sinoite (Si2N2O), cobalt at the silicon position, charge +1, spin 3, about C1 symmetry, nucleus: Si with 1 O at 1.61 Å and 3 N at 1.71 to 1.76 Å, 3.22 Å from the atom with the most spin, mean of 2 alike; PBEsol on HSE06 geometries (remark: not a gapped ground state in this method); local spin population from Voronoi analysis: 0.014 electrons
Ge(110), with one H on each top Ge atom, etch step (*Ge)(*GeH)2GeF + HF(g) + HF(g) → (*GeH)2GeF2 + *GeH + HF(g) (HF breaking the Ge-Ge back bond, with a second HF as the proton's relay), 1.36 nm² cell; r2SCAN+rVV10 (remark: not checked against measurements); E_coads (both molecules before reaction, negative when bound): -0.93 eV; net energy change from isolated reactants to isolated products: -0.05 eV; ΔE (separated reactants → adsorbed products): -0.45 eV; desorption energy E_des of the volatile product: 0.40 eV
clean (001) surface of InAs in the β2(2×4) structure, reaction CCl4(g) → CCl3* + Cl* (dissociative adsorption; CCl3 goes to the As atom and Cl to the In atom) at a threefold atom at the trench's edge and the dimer atom that it bears (bare In and bare As), 2.96 nm² cell; r2SCAN+rVV10; zero-point vibrational contribution to ΔE_ads in the pre-reaction state: 0.01 eV; ΔZPE of reaction (separated reactants → product): 0.01 eV
OH-terminated α-cristobalite SiO2(101) with 4.9 single Si-OH groups per nm², band of the O-H stretch of weakly hydrogen-bonded OH bonded to Si (the higher in wavenumber of 2 such; one mode per cell) at the reacting site before the step Hf-O-H* + TiCl4 → Hf-O-TiCl3* + HCl (earlier: HfCl4 binds at O-H and loses Cl as HCl, then H2O replaces the grafted group's Cl with OH, releasing HCl (three times)), 1.6 nm² cell; rev-vdW-DF2 (remark: not checked against measurements); integrated IR absorption intensity per cell, polarised along the surface normal: 2.8 km/mol
gaseous c-C3H6, name: cyclopropane; G0W0@ωB97X-D3(BJ)//ωB97X-D3(BJ) (remark: not checked against measurements); IE of occupied level 5, numbered from the top with degenerate levels merged: 20.1 eV; IE of occupied level 6, numbered from the top with degenerate levels merged: 26.9 eV
wurtzite AlN [P63mc], carbon at the nitrogen position adjacent to carbon at the nitrogen position, charge +3, spin 1/2, about Cs symmetry, nucleus: Al with 4 N at 1.87 to 1.91 Å, 3.8 Å from the atom with the most spin, mean of 2 alike; r2SCAN on HSE06 geometries (remark: the isotropic part lacks core polarization); ²⁷Al isotropic hyperfine coupling constant: 5.22 MHz; ²⁷Al anisotropic hyperfine constant b (A∥ = a + 2b): 0.43 MHz
reaction Mo((CH3)3CN)2(N(CH3)2)2* → Mo((CH3)3CN)(N(CH3)2)2* + (CH3)3CN* on Si-terminated tetragonal MoSi2(112) precovered with 19.4 Mo per nm², 1.65 nm² cell; optB88-vdW//rev-vdW-DF2 (remark: the same calculation in rev-vdW-DF2 missed its lab check on clean surfaces' barriers; the clean surface was searched harder than the layer; only an estimate, as no saddle converged; the clean surface's value is doubtful); ΔΔE_TS (covered − clean, each vs. gas phase): -4.31 eV
clean Ru(0001), band of the symmetric Ru-N stretch of N bonded to two C and two Ru (mixed with the motion of the slab's own bonds; one mode per cell) at the reacting site before the step NMe2* → MeN=CH2* + H* (earlier: NMe2 is adsorbed alone), 1.0 nm² cell; r2SCAN+rVV10; ⟨d⟩ of the stretching bonds: 2.136 Å; bond-projected interatomic force constant in Cartesian coordinates: 5.3 eV/Å²; assigned motion's contribution to the vibrational band: 41 %
SiH2Cl2(a) → SiHCl2(a) + H(a) on Si-terminated t-WSi2(112) predosed to a coverage of 6.4 Br atoms/nm², 1.24 nm² cell; rev-vdW-DF2 (remark: this method missed its lab check on clean surfaces' barriers; the layer has a lower arrangement that the search missed; the barrier may be too high, as the path starts above the reactants' lowest state; the surface itself rearranges; the layer rearranges into a higher form than its reference, and a lower one may exist; it binds differently on the clean surface); ΔΔE_TS (covered − clean, each vs. gas phase): 1.47 eV
TiN(111) slab [Fm-3m], 17.1 Å slab, with a stepped cut in a cell of 5.98 × 5.98 Å at 60°, on one of the slab's two faces, for the N atom 0.33 Å below the outermost atom; DFT (r2SCAN) (remark: r2SCAN probably overstates the clean faces' magnetism); Bader effective charge Q: -1.63 e; minimum N-Ti distance: 1.957 Å
TiSi2(001) (Strukturbericht C54, clean surface), C atom (bonded to 2 H, N and C; one of 4 alike) of intact adsorbed Hf(NEtMe)4, coverage 0.64 per nm²; r2SCAN on r2SCAN+rVV10 geometries (remark: the thin slab distorts; the surface is metastable, as it has a lower form); Bader effective charge of carbon in the ground state: 0.39 e; spread of the C 1s initial-state shifts across like atoms (highest minus lowest): 0.41 eV
normal As-As bond close to the interface between Al2O3 and the As-terminated In0.5Ga0.5As(001) surface, 1.2 Å into the In0.5Ga0.5As from interface 1, the upper As-terminated (001) face of In0.5Ga0.5As against Al2O3, total charge 0, reaction: among the atoms of As-As + HCl, a step that breaks As-As and As-H and forms As-As and As-H; DFT (r2SCAN) (remark: one path at one site in one model; a more direct path may be much lower; not checked against measurements); transition-state energy relative to the isolated neutral site and gas-phase HCl: 0.80 eV
ALD surface step IrH(CO)4* + O* → IrH(CO)3* + CO2* on Ir(111) with 7.4 nm⁻² of preadsorbed O, 1.61 nm² cell; RPBE//rev-vdW-DF2 (remark: an adsorbed state may be short-lived; the barrier may be too low, as DFT didn't follow the whole path; DFT didn't follow the whole path; an earlier saddle may be higher); activation barrier from reactants adsorbed at infinite separation: 0.79 eV
Pd(111) with subsurface interstitial F, the most weakly bound atom of an adsorbed layer of 5.0 F atoms/nm² (3 per cell), with the others left on the surface, most stable site 2.15 to 4.3 Å deep; RPBE on rescaled rev-vdW-DF2 geometries (remark: the same calculation in rev-vdW-DF2 missed its lab check on pure metals; a host atom moved far off its site); energy relative to the F adatom: 2.39 eV
non-crystalline In–Ga–Zn oxide with [In]:[Ga]:[Zn] = 1:1:2, O atom (bonded to 2 Ga and 1 Zn at 1.84 to 2.03 Å), defect-free, quenched sample 8; LAK on r2SCAN geometries (remark: such values missed their lab check; a learned potential made the glass); ¹⁷O quadrupolar coupling constant C_Q: 3.65 MHz
monoclinic ZrO2 [P21/c], germanium at the zirconium position adjacent to nitrogen at the oxygen position, in its lowest form at each charge; hybrid DFT (HSE06) (remark: not checked against measurements); lowest principal elastic dipole moment at charge -1 and E_F = E_v (positive sign: defect expands the lattice): -11.9 eV; median eigenvalue of P_ij for q = -1 and E_F = E_v (positive = lattice expansion): 1.1 eV; highest principal component of the elastic dipole tensor, P_max (charge state -1, Fermi level at the valence band maximum, positive for expansion of the host): 7.6 eV
bimolecular gas-phase exchange BBr(CH2CH3)2 + Zn(C2H5)2 → B(CH2CH3)3 + Zn(C2H5)Br; ωB97X-D3(BJ); Δ_rS(298 K, 1 bar): -21.4 J/(mol K); ZPE correction to ΔH_rxn: 3.0 kJ mol⁻¹
Au on Si's site near the interface of SiO2 on Si(001), 3.6 Å into the Si from interface 1; DFT (r2SCAN) (remark: one site in one model; shallow levels aren't counted); preferred charge state for a Fermi level at the Si valence-band edge: 0.00 e; stable defect charge at the n-type limit of the Si gap (E_F = E_CBM): -1 e
Al substituting for Si at the coincidence interface of Pnma NiSi(010) with two sheets of graphene, substituting for Si 1.7 Å from the interface plane, one solute atom per 1.13 nm², matched at 4:21 surface cells, rotated by 12.6°, graphene strained by 2.4% and 1%; r2SCAN+rVV10 (remark: not checked against measurements; an idealized interface, with no sites tried inside the graphene); energy of the segregated solute minus that of the solute on a substitutional site in bulk NiSi: -0.13 eV
free-standing ZrO2 slab (parent phase: tetragonal P42/nmc, orientation: (101), cation layers: 6), indexed on a 3.6 × 3.6 × 5.2 Å cell, bare, doped with 2 Ga for Zr and 1 O vacancy per 45 Å² cell, dopants in the outermost cation layer; r2SCAN on r2SCAN+rVV10 geometries (remark: not checked against measurements); solution energy per Ga, taking up β-Ga2O3 and giving off monoclinic ZrO2: 0.322 eV per Ga; ΔE_vac(doped) − ΔE_vac(undoped) with ΔE_vac taken as dopant-side face minus far face: 0.14 eV
amorphous In-Zn oxide (In:Zn = 1:1), O atom (bonded to 1 In and 2 Zn; to 2 In and 2 Zn without the defect; 2.90 Å from the defect) at an O vacancy (charge 0; the missing O was bonded to 1 In and 2 Zn; nearest metals In at 1.2 Å, Zn at 1.8 Å, Zn at 1.8 Å, In at 3.4 Å and Zn at 3.5 Å); DFT (r2SCAN) (remark: such values missed their lab check; a learned potential made the glass); ¹⁷O quadrupolar coupling constant C_Q: 3.59 MHz; η (EFG): 0.45
clean W(110), O atom (bonded to C, and to 2 W of the surface) of intact adsorbed RuCpEt(CO)2, coverage 0.88 per nm²; RPBE ΔSCF on r2SCAN+rVV10 geometries (remark: not checked against measurements); core-level O 1s binding-energy shift (relative to O bonded to C in gaseous RuCpEt(CO)2, after adding the adsorbate-free surface's work function): -2.43 eV
Ti on Mo's site in free-standing monolayer MoS2 (2H) under 2% biaxial compression; rev-vdW-DF2; thermodynamically stable charge state with the Fermi level at mid-gap: -1 e
non-crystalline In–Ga–Zn oxide with [In]:[Ga]:[Zn] = 2:1:3, O atom (of those within 4 Å) whose 1s level changes most at an O vacancy holding two H (charge 0); r2SCAN ΔSCF (remark: not checked against measurements; a learned potential made the glass); mean O 1s core-level binding-energy shift over 7 sites (relative to the O mean in the defect-free film): -0.02 eV; E_b(O 1s, lowest of 7 sites) − E_b(O 1s, defect-free film mean): -0.42 eV; O 1s core-level binding energy shift relative to the O average in the defect-free film (maximum over 7 sites): 0.41 eV; 1σ width of the O 1s core-level shift (CLS) distribution for 7 sites: 0.34 eV